Simulation summary

With HSE06+D3, we obtain for Bi2Si3O9 in P6_3/m a calculated band gap Eg of 5.1 eV.
With an optimally tuned hybrid with spin-orbit coupling, we obtain for ordered Ga0.5Al0.5N in P3m1 a calculated band gap Eg of 4.9 eV.
With r2SCAN, we obtain for ordered ZnSn0.5Ge0.5P2 in I-4 a calculated band gap Eg of 1.4 eV.
Calculations on Cs4As3 (cesium arsenide) in Cmcm with r²SCAN+rVV10 yield a calculated band gap Eg of 0.4 eV.
With r2SCAN, we obtain for GaTi3N2 (gallium titanium nitride) in P6_3/mmc a calculated band gap Eg of 0.0 eV.
With HSE06+D3, we obtain for CdGa4P4S in R3m a calculated band gap Eg of 2.3 eV.
With HSE06, we obtain for K3Cu3P2 (potassium copper phosphide) in R-3m a calculated band gap Eg of 2.1 eV.
Calculations on orthorhombic La2Ti2O7 in Cmc2_1 with DD-r²SCANH with spin-orbit coupling yield a calculated band gap Eg of 5.0 eV. Experiment gives La2Ti2O7 (monoclinic perovskite, P21) a band gap of 3.8 eV.
Calculations on ordered ZnSe0.75S0.25 in P-43m with HSE06 yield a calculated band gap Eg of 2.6 eV.
With r²SCANh, we obtain for Ba2MnTiO5 in Ima2 a calculated band gap Eg of 2.3 eV.
With HSE06, we obtain for Ca2BiScO6 (calcium bismuth scandium oxide) in P2_1/c a calculated band gap Eg of 3.9 eV.
With HSE06, we obtain for Na2ZnSnO4 (sodium zinc tin oxide) in P2/m a calculated band gap Eg of 3.4 eV.